compound; case; theory; remark; result
N₂ on the Ni/Si-terminated NiSi(010) surface (b < a < c setting); -; detailed balance with unit sticking on optB88-vdW//rev-vdW-DF2; the same calculation in rev-vdW-DF2 missed its lab check on binding energies; "base-10 logarithm of the desorption rate constant in s⁻¹ at 200 °C 12.0; base-10 logarithm of the desorption rate constant in s⁻¹ at 300 °C 12.5; base-10 logarithm of the desorption rate constant in s⁻¹ at 400 °C 12.8"
anatase TiO₂ with 3 Ti replaced by Hf in a supercell of 8 formula units; single SQS, zero stress, space group P2, ideal anatase axes with a ≤ b, single domain at 0 K and constant strain; PBEsol; "the same calculation in r2SCAN+rVV10 missed its lab check; a very soft mode makes the permittivity uncertain along one axis; the cell is polar, so this may be a frozen ferroelectric's response"; "smallest principal value of the zero-frequency dielectric tensor 22.7; middle principal value of the diagonalised static permittivity tensor 106; highest principal value of the static permittivity tensor 252"
reaction 3 Rh(Me-amd)(CO)2(g) + 4/3 Si3H8(g) → Rh3Si4(s) + 3/2 CH3CHNCH3(g) + 3/2 CH3NCCH2(g) + 3 HCN(g) + 6 CO(g) + 25/3 H2(g); Me-amd: N,N'-dimethylacetamidinate; RPBE//rev-vdW-DF2; this method missed its lab check, putting depositions too far uphill; "electronic contribution to the reaction energy 5.14 eV; free energy of reaction, ΔG_r, at 200 °C and a partial pressure of 1 bar for each gas -6.29 eV; free energy of reaction, ΔG_r, at 300 °C and a partial pressure of 1 bar for each gas -8.33 eV; free energy of reaction, ΔG_r, at 400 °C and a partial pressure of 1 bar for each gas -10.38 eV"
gas-phase dissociation PH(NMe2)⁻ → PH⁻ + NMe2; -; ωB97M-V//ωB97X-D3(BJ); not checked against measurements; energy change on dissociation at 0 K 2.71 eV